Computed values

rev-vdW-DF2 run on Sn3GeO4 (C2/m, #12) finished: shortest distance from Ge to its first shell of neighbours = 1.977 Å, longest distance from Ge to its first shell of neighbours = 1.977 Å
WC run on BaSrO2 (R-3m, #166), biaxial ε_∥ = -3%, (0001) plane finished: mean electron effective mass = 0.52 electron masses